crystal & space group & case & method & remark & Hf-177 isotropic HFCC [MHz] & ¹⁷⁷Hf anisotropic hyperfine parameter b (A∥ = a + 2b) [MHz] \\
\hline
hafnia & Pca2_1 & interstitial H paired with a La atom occupying a Hf lattice site (H_i–La_Hf), charge -1, spin 1/2, about C1 symmetry, nucleus: Hf with 7 O at 2.00 to 2.29 Å and 1 H at 2.21 Å, 2.21 Å from the atom with the most spin & HSE06 & this charge is never the stable one; the electron may be partly the host's own; the isotropic part lacks core polarization & 7.86 & 6.42 \\
ordered Hf0.5Zr0.5O2 & Pc & O vacancy paired with a La atom occupying a Hf lattice site (V_O–La_Hf), polar orthorhombic phase, Hf and Zr in alternate (001) planes, charge -2, spin 1/2, on the O site with 2 Hf and 1 Zr at a mean 2.11 Å, about C1 symmetry, nucleus: Hf with 6 O at 2.06 to 2.27 Å, 3.36 Å from the atom with the most spin & HSE06 & hardly checked against measurements for such a metal; the isotropic part lacks core polarization & -24.8 & 2.39 \\
HfSiO4 & I41/amd & Mn on Hf's site, charge -1, spin 2, about C2v symmetry, nucleus: Hf with 8 O at 2.01 to 2.28 Å, 3.64 Å from the atom with the most spin, mean of 2 alike & HSE06 & hardly checked against measurements for such a metal; the isotropic part lacks core polarization & 0.62 & 0.12 \\
alpha-quartz SiO2 & P3221 & Hf on Si's site next to interstitial Cu, charge 0, spin 1/2, about C1 symmetry, nucleus: Hf with 4 O at 1.93 to 1.98 Å and 1 Cu at 2.61 Å, part of the defect, 2.61 Å from the atom with the most spin & HSE06 & hardly checked against measurements for such a metal; this charge is never the stable one; the isotropic part lacks core polarization & 259 & 10.6 \\
alpha-aluminum oxide & R-3c & N atom occupying an O lattice site paired with a Hf atom occupying an Al lattice site (N_O–Hf_Al), charge +1, spin 1/2, about C1 symmetry, nucleus: Hf with 5 O at 1.97 to 2.14 Å and 1 N at 2.16 Å, part of the defect, 2.16 Å from the atom with the most spin & DD-PBE0 on HSE06 geometries & the isotropic part lacks core polarization & 45.1 & 9.68 \\
hexagonal lanthana & - & La vacancy paired with a Hf atom occupying a La lattice site (V_La–Hf_La), charge -1, spin 1/2, about C1 symmetry, nucleus: Hf with 6 O at 2.07 to 2.15 Å, part of the defect, 3.37 Å from the atom with the most spin & HSE06 & this charge is never the stable one; not fully relaxed; the isotropic part lacks core polarization & -13.1 & 0.82 \\